First-principles data

[r2SCAN] MoSeTe (Cm, monoclinic) (remark: doubtful: it includes the strain energy of another functional's geometry): formation energy = -0.50 eV per atom
[HSE06] Lu2La2SiGeO (Cmcm, orthorhombic) (remark: doubtful: it includes the strain energy of another functional's geometry): formation energy = -1.48 eV per atom
[MS2] Sn2ZrS6 (P-31m, trigonal) (remark: doubtful: it includes the strain energy of another functional's geometry): formation energy = -0.85 eV per atom
[r2SCAN] SnIn2I6 (R3, rhombohedral) (remark: doubtful: it includes the strain energy of another functional's geometry): formation energy = -0.72 eV per atom
[r2SCAN+D3(BJ)] BiAs7O12 (P1, triclinic): formation energy = -1.27 eV per atom
[r2SCAN+D3(BJ)] Zr3S4Te2 (P-3m1, trigonal): formation energy = -1.58 eV per atom
[MACE-MPA-0 (machine-learned potential)] nickel germanide (NiGe) (P2_13, cubic): formation energy = -0.19 eV per atom
[PBEsol] Zn3Sn2Te2O3 (P1, triclinic): formation energy = -0.80 eV per atom
[HSE06+D3(BJ)] C6H8F4Hg2N2 (P-1): formation energy = -0.47 eV per atom
[r2SCAN] Ba2Ag2S2Se (C2/m): formation energy = -1.41 eV per atom
[PBEsol] SnPb3S2Se2 (Pmm2, orthorhombic): formation energy = -0.51 eV per atom
[HSE06] PdPtZr3Hf3 (R3, rhombohedral): formation energy = -0.44 eV per atom
[r2SCAN] TiWO4 (Pnna, orthorhombic) (remark: doubtful: it includes the strain energy of another functional's geometry): formation energy = -2.49 eV per atom
[HSE06] Cd3Be2S4Te (R3m, rhombohedral) (remark: doubtful: it includes the strain energy of another functional's geometry): formation energy = -0.68 eV per atom
[BEEF-vdW] Sc2NiSi4 (Ibam) (remark: doubtful: it includes the strain energy of another functional's geometry): formation energy = -0.41 eV per atom
[rSCAN] rock-salt zinc selenide (remark: doubtful: it includes the strain energy of another functional's geometry): formation energy = -0.52 eV per atom; vs lab value: ZnSe (stilleite, F-43m): formation enthalpy = -163 kJ/mol, or -0.845 eV/atom